DFT results

AgAlSiSe₄ (space group #82) | HSE | unit cell dimension a 5.842 angstrom | unit-cell parameter c 10.23 angstrom | crystal density 4.554 g/cm^3 | mean NN distance 2.360 angstrom